cadmium selenide (F-43m, #216), under (111)[1-10] shear, all other stress components relaxed by r2SCAN → d_min(Cd–Se) at peak stress (neighbor pairs of the unstrained lattice) 2.65 Å, d_max(Cd–Se) at peak stress over pairs that are neighbors at zero strain 2.71 Å